DFT results

DD-PBE0 + transition-state theory with r2SCAN prefactors run on O_i defect in amorphous Ga-Zn oxide, cation ratio Ga:Zn = 1:1, averaged over sites (remark: a learned potential made the glass; not checked against measurements; a lower hop is often missed; leaves out hops that are too fast for the theory, which lowers the mean) finished: log10 of the lowest-barrier hop's rate per second (charge -2, the spare oxide ion moves on, at 100 °C) = 0.5, log10 of the lowest-barrier hop's rate per second (charge -2, the spare oxide ion moves on, at 250 °C) = 4.0, log10 of the lowest-barrier hop's rate per second (charge -2, the spare oxide ion moves on, at 400 °C) = 6.0
DD-PBE0 + transition-state theory with r2SCAN prefactors run on an O vacancy in amorphous In-Ga-Sn oxide (In:Ga:Sn = 4:1:1), mean over sites (remark: a learned potential made the glass; not checked against measurements; leaves out hops that are too fast for the theory, which lowers the mean) finished: log10 of the lowest-barrier hop's rate per second (charge +2, the vacancy moves, at 100 °C) = 3.1, log10 of the lowest-barrier hop's rate per second (charge +2, the vacancy moves, at 250 °C) = 6.0, log10 of the lowest-barrier hop's rate per second (charge +2, the vacancy moves, at 400 °C) = 7.5
HISS + transition-state theory with r2SCAN prefactors run on O2 interstitial in amorphous Ga-Zn oxide with a cation ratio of Ga:Zn = 1:2, averaged over void-adjacent sites (remark: a learned potential made the glass; not checked against measurements; it may sooner change its charge at most sites; a lower hop is often missed; one hop doesn't show how mobile it is) finished: log10 of the lowest-barrier hop's rate per second (charge 0, O2 moves to another place, at 100 °C) = -9.5, log10 of the lowest-barrier hop's rate per second (charge 0, O2 moves to another place, at 250 °C) = -3.4, log10 of the lowest-barrier hop's rate per second (charge 0, O2 moves to another place, at 400 °C) = 0.0
r2SCAN + transition-state theory run on O at an interstitial site in a-Ga2O3, averaged over sites (remark: a learned potential made the glass; not checked against measurements; it may sooner change its charge at most sites; a lower hop is often missed) finished: log10 of the lowest-barrier hop's rate per second (charge 0, the O-O bond passes to another pair of O, at 100 °C) = -1.3, log10 of the lowest-barrier hop's rate per second (charge 0, the O-O bond passes to another pair of O, at 250 °C) = 2.8, log10 of the lowest-barrier hop's rate per second (charge 0, the O-O bond passes to another pair of O, at 400 °C) = 5.2
HSE06 (relaxed in HSE06) + transition-state theory with r2SCAN prefactors run on F_i defect in amorphous In-Ga oxide, cation ratio In:Ga = 1:1, averaged over sites (remark: a learned potential made the glass; not checked against measurements; a lower hop is often missed; one hop doesn't show how mobile it is) finished: log10 of the lowest-barrier hop's rate per second (charge -1, F moves to another place, at 100 °C) = -0.8, log10 of the lowest-barrier hop's rate per second (charge -1, F moves to another place, at 250 °C) = 3.1, log10 of the lowest-barrier hop's rate per second (charge -1, F moves to another place, at 400 °C) = 5.3
r2SCAN + transition-state theory run on an O vacancy holding one H in amorphous Al-Sn-Zn oxide (Al:Sn:Zn = 1:2:4), mean over sites (remark: a learned potential made the glass; not checked against measurements) finished: log10 of the lowest-barrier hop's rate per second (charge +1, from H on metal to a hydroxyl, at 100 °C) = -1.5, log10 of the lowest-barrier hop's rate per second (charge +1, from H on metal to a hydroxyl, at 250 °C) = 2.7, log10 of the lowest-barrier hop's rate per second (charge +1, from H on metal to a hydroxyl, at 400 °C) = 5.2
r2SCAN + transition-state theory run on an O vacancy in amorphous InGaZnO4 (cooled at 3 K/ps), mean over sites (remark: a learned potential made the glass; not checked against measurements) finished: log10 of the lowest-barrier hop's rate per second (charge +2, the vacancy moves, at 100 °C) = 3.4, log10 of the lowest-barrier hop's rate per second (charge +2, the vacancy moves, at 250 °C) = 6.2, log10 of the lowest-barrier hop's rate per second (charge +2, the vacancy moves, at 400 °C) = 7.7
r2SCAN + transition-state theory run on interstitial F in amorphous In-Ga-Zn-O with an In:Ga:Zn atomic ratio of 5:1:6, averaged over sites (remark: a learned potential made the glass; not checked against measurements; a lower hop is often missed; one hop doesn't show how mobile it is) finished: log10 of the lowest-barrier hop's rate per second (charge -1, F moves to another place, at 100 °C) = 0.9, log10 of the lowest-barrier hop's rate per second (charge -1, F moves to another place, at 250 °C) = 4.3, log10 of the lowest-barrier hop's rate per second (charge -1, F moves to another place, at 400 °C) = 6.2
HISS + transition-state theory with r2SCAN prefactors run on H2_i molecule in a-In-Ga-Zn-O at an In:Ga:Zn atomic ratio of 3:1:1, averaged over void-adjacent sites (remark: a learned potential made the glass; not checked against measurements) finished: log10 of the lowest-barrier hop's rate per second (charge 0, H2 moves to another place, at 100 °C) = -1.5, log10 of the lowest-barrier hop's rate per second (charge 0, H2 moves to another place, at 250 °C) = 2.4, log10 of the lowest-barrier hop's rate per second (charge 0, H2 moves to another place, at 400 °C) = 4.6
r2SCAN + transition-state theory run on H_i defect in amorphous In-Mg oxide, cation ratio In:Mg = 5:1, averaged over sites (remark: a learned potential made the glass; not checked against measurements) finished: log10 of the lowest-barrier hop's rate per second (charge +1, the proton moves to another O, at 100 °C) = 6.2, log10 of the lowest-barrier hop's rate per second (charge +1, the proton moves to another O, at 250 °C) = 8.1
r2SCAN + transition-state theory run on F-doped amorphous In-Zn-O (one F_O, In:Zn = 1:2), averaged over sites (remark: a learned potential made the glass; not checked against measurements; a lower hop is often missed; one hop doesn't show how mobile it is) finished: log10 of the lowest-barrier hop's rate per second (charge +1, F moves to another place, at 100 °C) = -2.7, log10 of the lowest-barrier hop's rate per second (charge +1, F moves to another place, at 250 °C) = 1.8, log10 of the lowest-barrier hop's rate per second (charge +1, F moves to another place, at 400 °C) = 4.3
HSE06 (relaxed in HSE06) + transition-state theory with r2SCAN prefactors run on H_i defect in amorphous Sn-Zn oxide, cation ratio Sn:Zn = 1:1, averaged over sites (remark: a learned potential made the glass; not checked against measurements) finished: log10 of the lowest-barrier hop's rate per second (charge +1, the proton moves to another O, at 100 °C) = 5.0, log10 of the lowest-barrier hop's rate per second (charge +1, the proton moves to another O, at 250 °C) = 7.3, log10 of the lowest-barrier hop's rate per second (charge +1, the proton moves to another O, at 400 °C) = 8.6
DD-PBE0 + transition-state theory with r2SCAN prefactors run on interstitial H in amorphous In-Ga-Zn oxide (In:Ga:Zn = 1:4:1), mean over sites (remark: a learned potential made the glass; not checked against measurements; in r2SCAN it would probably ionise first at some sites) finished: log10 of the lowest-barrier hop's rate per second (charge -1, H moves among the metals, at 100 °C) = 0.6
HISS + transition-state theory with r2SCAN prefactors run on V_O in amorphous Sn-Zn-O (Sn:Zn = 1:2 at. ratio), averaged over sites (remark: a learned potential made the glass; not checked against measurements) finished: log10 of the lowest-barrier hop's rate per second (charge +2, the vacancy moves, at 100 °C) = 5.0, log10 of the lowest-barrier hop's rate per second (charge +2, the vacancy moves, at 250 °C) = 7.3, log10 of the lowest-barrier hop's rate per second (charge +2, the vacancy moves, at 400 °C) = 8.5
DD-PBE0 + transition-state theory with r2SCAN prefactors run on H_i defect in amorphous In-Zn oxide, cation ratio In:Zn = 1:5, averaged over sites (remark: a learned potential made the glass; not checked against measurements; in r2SCAN it would probably ionise first at some sites; a larger cell would probably lower r2SCAN's barrier at some sites) finished: log10 of the lowest-barrier hop's rate per second (charge -1, H moves among the metals, at 100 °C) = 0.2